Calculated properties

amorphous In-Ga oxide (In:Ga = 1:1), In atom (bonded to 5 O; 2.80 Å from the defect) at an O vacancy (charge +2; the missing O was bonded to 3 In and 1 Ga; nearest metals In at 2.3 Å, Ga at 2.4 Å, In at 2.6 Å, In at 2.8 Å and In at 3.8 Å) | HSE06 on r²SCAN geometries (remark: such values missed their lab check, which had only other elements; a learned potential made the glass; the sign means little, as η is near 1) | C_Q(¹¹⁵In): 471 MHz
otherwise hydrogen-covered (110) surface of silicon, reaction AsH2* + H* → AsH* + H2(g) (elimination from an adsorbed fragment; the group's H leaves with the other site's H) at two bonded surface atoms (Ge-AsH2 and Ge-H), cell area 1.25 nm² | HSE06-D3(BJ)//r²SCAN+rVV10 (remark: not checked against measurements) | reaction energy to the infinitely separated products, at the most favorable site found: 1.39 eV
P on Si's site with added H near the interface of SiO2 on Si(001) (model 3), 3.4 Å into the Si from interface 1 | HSE06 (remark: one site in one model; a metastable level; this method missed its lab check) | +2/+1 trap level above the silicon valence band edge: 0.54 eV
gas-phase reaction Ru(OH)2Cl2 + H2O → Ru(OH)3Cl + HCl | CCSD(T)//ωB97X-D3(BJ) (remark: the same calculation in ωB97M-V missed its lab check on activation energies; the saddle lies below the separated products; its basis overbinds saddles with such heavy atoms, so the barrier is probably too low) | activation enthalpy at 298 K relative to the separated reactants on the singlet surface: -10.7 kJ/mol
amorphous SiC:H dielectric whose H atomic fraction is 42% (represented by Si40C44H60), reaction Si-CH3 + H2S → Si-SH + CH4 of one molecule with one Si-CH3 bond, at one 1.87 Å bond picked for a low transition state, with the attacked Si bonded to 1 H and 3 C, and the leaving C to 3 H and 1 Si at angles of 107°, 112° and 114° to the bond, with the molecule beside it, before it reacts | r²SCAN+rVV10 (remark: the glass is a bond-switching model) | Bader atomic charge Q of the attacked silicon centre: 2.71 e | Bader effective charge of the departing C atom: -0.75 e | QTAIM charge of the molecule's S atom: 0.05 e | Bader charge of the transferred hydrogen: -0.03 e
GaAs, gallium-site chromium (Cr_Ga), charge 0, spin 3/2, about C3v symmetry, nucleus: Ga with 4 As at 2.44 to 2.45 Å, 4.1 Å from the atom with the most spin, mean of 3 alike | PBEsol on HSE06 geometries | local spin population from Voronoi analysis: 0.021 electrons
GaN (0001) slab carrying 0.75 Cl per top Ga, reaction GaI* + Cl* + HI(g) → GaI2* + HCl(g) at a top Ga atom (originally bonded to 3 N and 2 Cl), 1.05 nm² supercell | rev-vdW-DF2//r²SCAN+rVV10 (remark: not checked against measurements; a state may be metastable; the polar slab has an unscreened field) | ΔE_rxn for the ligand-uptake step: 2.96 eV
MFM capacitor at V = 0 (film: Pca21 HfO2 (001), both electrodes: Mo (110)), 8 cation planes thick, bcc Mo strained to fit the film, abrupt single-domain model, polarization counted from cubic fluorite, with 1/2 H added for each outermost cation at its top interface, polarized away from the top interface, planes counted from the interface that the polarization points away from | r²SCAN+rVV10 (remark: not checked against measurements) | out-of-plane polar displacement of cations relative to anions in cation layer 2: 0.30 Å | out-of-plane polar displacement of cations relative to anions in cation layer 3: 0.31 Å | out-of-plane polar displacement of cations relative to anions in cation layer 4: 0.31 Å | out-of-plane polar displacement of cations relative to anions in cation layer 5: 0.31 Å | out-of-plane polar displacement of cations relative to anions in cation layer 6: 0.32 Å | out-of-plane polar displacement of cations relative to anions in cation layer 7: 0.32 Å
BP (F-43m) with Ge on 6.25% of the B sites (2.7×10²¹ cm⁻³), periodic array of neutral dopants, at the undoped r2SCAN lattice, no spin-orbit coupling | TASK on r²SCAN geometries (remark: the same calculation in HSE06 missed its lab check) | calculated ΔEg on doping (host-like band edges): -0.208 eV
clean silver (111) surface, ordered monolayer of the carboxylic acid C7H5F9O2 (R-COOH → RCOO* + ½ H2, R = 1H,1H,2H,2H-perfluorohexyl) | r²SCAN+rVV10 on rev-vdW-DF2 geometries (remark: not checked against measurements; a small difference, which magnifies errors) | energy change per molecule added on taking the packing density from 2.32 to 2.78 per nm² (negative if energy is released): -0.5 eV | energy change per molecule added on taking the packing density from 2.78 to 3.47 per nm² (negative if energy is released): -1.3 eV
bare Cu(111), reaction C5H5* + H* → CpH (ligand's removal by adsorbed hydrogen; following CpH → C5H5* + H*), 0.88 nm² cell | RPBE//r²SCAN+rVV10 (remark: not checked against measurements) | ΔE to the non-interacting products (reaction energy): -0.48 eV | ΔEr to the adsorbed product state, prior to desorption: 0.28 eV | energy of desorption of the gaseous product: -0.75 eV
rutile GeO2 (P42/mnm), vacancy of O next to a vacancy of O, charge +1, spin 1/2, about C2h symmetry, nucleus: O with 3 Ge at 1.86 to 1.87 Å, 1.86 Å from the atom with the most spin, mean of 2 alike | r²SCAN on HSE06 geometries | ¹⁷O nuclear quadrupole coupling e²Qq/h: 7.62 MHz | local spin population from Voronoi analysis: 0.044 electrons
a-InGaZnO (In:Ga:Zn = 1:2:1), O atom (bonded to 2 Ga and 1 Zn; 2.76 Å from the defect) at an O vacancy holding one H (charge -1; as H on metal; the missing O was bonded to 1 In, 1 Ga and 1 Zn; nearest metals In at 1.6 Å, Zn at 1.9 Å, Ga at 2.1 Å, Ga at 3.1 Å and Ga at 3.3 Å) | HSE06 on r²SCAN geometries (remark: such values missed their lab check; a learned potential made the glass; it may ionize in a larger cell; metals trap two of the electrons, and in HSE06 such forms are almost never as stable as charge +1; includes a lasting rearrangement of the glass) | NQCC C_Q for ¹⁷O: 4.91 MHz
monoclinic Al7BN8 (No. 8), boron-site lead (Pb_B), ordered alloy | DD-RSH-CAM | nearest-neighbor Pb-N distance (charge state +1): 2.12 Å | displacement of Pb from the lattice site in charge state +1: 0.08 Å | nearest-neighbor Pb-N distance (charge state 0): 2.24 Å | displacement of Pb from the lattice site in charge state 0: 0.09 Å | nearest-neighbor Pb-N distance (charge state -1): 2.33 Å | displacement of Pb from the lattice site in charge state -1: 0.11 Å
the reaction [CH3][N]1[SiH]2[N]([CH3])[C]12[CH3]* → [CH3][N]1[Si]2[N]([CH3])[C]12[CH3]* + H* on Ni/Si-terminated NiSi(010) (axes b < a < c) | rev-vdW-DF2 (remark: this method missed its lab check; a pose with a barely broken bond is lower; it probably has a faster way to split) | activation barrier relative to the adsorbed reactant: 0.60 eV
a-InGaZnO (In:Ga:Zn = 2:1:2), In atom (bonded to 6 O; to 5 O without the defect; 3.71 Å from the defect) at an O vacancy (charge +2; the missing O was bonded to 3 In; nearest metals In at 2.3 Å, In at 2.4 Å, In at 2.5 Å, Zn at 3.2 Å and In at 3.4 Å) | r2SCAN (remark: not checked against measurements; a learned potential made the glass; includes a lasting rearrangement of the glass; without the cell's charged background, about 0.2 eV higher per unit of positive charge; with the core hole its sign may differ) | In 1s BE shift (initial state only) vs. mean In BE of the defect-free film: 0.04 eV | In 1s binding energy shift in the initial-state approximation, relative to the same atom without the defect: 0.01 eV
low quartz (SiO2), silicon-site vacancy adjacent to a hydrogen interstitial defect (V_Si–H_i), net magnetization 0 μB (q = -1), 1 μB (q = -2) | HISS (remark: a lower electronic state was found; one charge is never the lowest (negative U); one vibration describes it poorly; such barriers missed their lab check, and real ones can be far lower) | classical electron-capture energy barrier from the crossing of the configuration-coordinate curves, initial charge -1: 0.17 eV
Si vacancy near the SiO2/4H-SiC(1-100) interface, site coordinated to 4 C in the 4H-SiC layer, at a distance of 5.6 Å from interface 2 | HSE06 (remark: one site in one model; the defect moves or rebonds away from this site) | net spin moment, q = +2: 0.00 μB | shortest C–C internuclear distance across the vacancy with defect charge q = +2: 1.50 Å
atomic N adsorbed on Sc/Si-terminated ScSi(010) (axes c < a < b) | r²SCAN+rVV10//rev-vdW-DF2 (remark: the same calculation in rev-vdW-DF2 missed its lab check; a site beneath the surface is lower) | formation energy referenced to gas-phase NH3 and H2: 0.03 eV
hexagonal VSi2 (No. 180), unsupported 0.74-nm-thick nanosheet with (10-11) faces, made, atomic layers: 16, termination: Si on both faces, as-cut spacing to next Si layer: 0.60 Å | RPBE on rescaled r²SCAN geometries (remark: not checked against measurements) | excess energy with respect to bulk at 0 K with diamond-cubic silicon as the reference for surplus atoms: 0.406 eV/atom | surface energy per nominal area at 0 K (excess atoms referenced to diamond-cubic Si): 1.88 J/m2
pristine α-Al2O3(0001), C atom (in C2H6ClSi; bonded to 3 H and Si; C-Si 1.88 Å) of reacted SiMe2Cl2 (split into C2H6ClSi (on O) and Cl (on Al)), θ = 0.73 nm⁻² | r²SCAN ΔSCF on r²SCAN+rVV10 geometries (remark: not checked against measurements; other products may be lower) | core-level C 1s binding-energy shift (relative to C bonded to 3 H and Si in gaseous SiMe2Cl2): -0.99 eV | initial-state part of the C 1s shift (relative to C bonded to 3 H and Si in gaseous SiMe2Cl2): 0.13 eV | final-state (screening) part of the C 1s shift (relative to C bonded to 3 H and Si in gaseous SiMe2Cl2): -1.12 eV
substitutional Mg on the Zn site with a paired O vacancy at the 180° domain boundary on the (21-30) plane in wurtzite ZnO, IDB* model, kink interval 2½ cells, step mechanism: kink motion, charge: 0, sites: (0.333, 0.667, 0) and (-0.333, 0.333, 0) in nonpolar parent cell coordinates, wall area per defect: 89 Å² | HSE06 on r²SCAN+rVV10 geometries (remark: not checked against measurements) | defect binding energy at the domain wall, where positive values favor binding: 0.154 eV | absolute domain-to-domain energy difference of the defect: 0.000 eV
H2SO4 attack on a Si(OSiH3)2F-OSiH3 cluster representing SiO2 with Si–O bond rupture in aqueous medium, associative mechanism, 3 additional explicit waters, preformed etchant complex at 1 mol/L | ωB97M-V/C-PCM//B3LYP-D4 (remark: this method missed its lab check) | ΔG of the second intermediate vs. separated reactants (adduct, 25 °C): 64.1 kJ/mol | G(TS3, Si-O breaking) − ΣG(isolated reactants) at 25 °C: 69.2 kJ/mol
wurtzite Al0.67Sc0.33N(0001) thin-film capacitor with its top and bottom Pt(111) electrodes shorted together, 8 cation planes thick, ordered alloy with zigzag chains of the rarer cation, fcc Pt strained to fit the film, abrupt single-domain model, polarized from bottom to top, with one added H atom in the bottom electrode, one per 55 Å², neutral cell, planes counted from the interface that the polarization points away from | r²SCAN+rVV10 (remark: not checked against measurements) | out-of-plane polar displacement of cations relative to anions in cation layer 7: 0.51 Å | out-of-plane polar displacement of cations relative to anions in cation layer 8: 0.56 Å
the reactant complex of the gas-phase ligand exchange Al(CH3CH(CH3)O)(CH3)2 + SiCl(CH3)3 → Al(CH3)2Cl + Si(CH3)3(OCH(CH3)2), singlet | ωB97M-V//ωB97X-D3(BJ) (remark: not checked against measurements) | enthalpy change from the free reactants at 298 K: -41.2 kJ/mol
monoclinic ZrO2 (P21/c), Ga on Zr's site next to Ga on Zr's site, charge -1, spin 1/2, about C1 symmetry, nucleus: Zr with 7 O at 2.03 to 2.29 Å, 2.2 Å from the atom with the most spin | r²SCAN on HSE06 geometries (remark: this charge is never the stable one; the isotropic part is numerically unsure by about 3 MHz; the isotropic part lacks core polarization; in a test radical the isotropic part was over 25% off the all-electron value) | ⁹¹Zr isotropic hyperfine coupling constant: 2.72 MHz
AlN, aluminum-site germanium adjacent to aluminum-site lithium (Ge_Al–Li_Al), charge 0, spin 1/2, about Cs symmetry, nucleus: N with 3 Al at 1.89 Å and 1 Li at 2.33 Å, with the most spin | r²SCAN on HSE06 geometries | ¹⁴N quadrupole coupling constant e²qQ/h: 4.99 MHz | local spin population from Voronoi analysis: 0.686 electrons
interstitial H near the interface of monoclinic ZrO2(001) on amorphous SiO2, 0.7 Å into the amorphous SiO2 from interface 1, bonded to 1 O at charge +1, bonded to 1 Si at charge -1 | HISS (remark: one site in one model; one charge is only metastable; its depth differs with its charge; the same calculation in HSE06 missed its lab check) | Et − EV (+1/0, m-ZrO2): 7.12 eV
reaction Ta(NH3)Cp(CO)4* → Ta(NH3)Cp(CO)3* + CO* on N-terminated ε-TaN(10-11) | optB88-vdW//rev-vdW-DF2 (remark: the same calculation in rev-vdW-DF2 missed its lab check) | activation barrier relative to the adsorbed reactant: 0.14 eV
gaseous Mo(allyl), name: (allyl)molybdenum | G0W0@ωB97X-D3(BJ)//ωB97X-D3(BJ) (remark: not checked against measurements) | electron binding energy of occupied level 13, numbered downward from the highest with degenerate levels taken together: 17.8 eV | electron binding energy of occupied level 14, numbered downward from the highest with degenerate levels taken together: 20.8 eV | electron binding energy of occupied level 15, numbered downward from the highest with degenerate levels taken together: 23.8 eV
monoclinic HfO2, oxygen-site nitrogen (N_O), threefold O site, charge +4, 1 unpaired electron(s), N relaxed off-site into an interstitial-plus-vacancy-like configuration | HSE06 | d(N–O) for the nearest O atom among the neighbours of N and of its original site: 1.33 Å | N–O stretching force constant for the nearest O among the neighbors of N and of its initial site: 30.2 eV/Å² | d(N–O) for the 2nd closest O neighboring N or its starting site: 1.35 Å | longitudinal force constant between N and the 2nd nearest of the O atoms neighboring it or its starting site: 25.3 eV/Å² | d(N–Hf) for the nearest Hf atom among the neighbours of N and of its original site: 2.32 Å | N–Hf stretching force constant for the nearest Hf among the neighbors of N and of its initial site: 3.8 eV/Å²
cubic ordered In0.25Al0.75P (No. 215), ruthenium interstitial defect (Ru_i), ordered alloy | r2SCAN | nearest-neighbor Ru-Al distance (charge state +2): 2.54 Å | nearest-neighbor Ru-Al distance (charge state +1): 2.50 Å | nearest-neighbor Ru-Al distance (charge state 0): 2.47 Å | nearest-neighbor Ru-P distance (charge state -1): 2.47 Å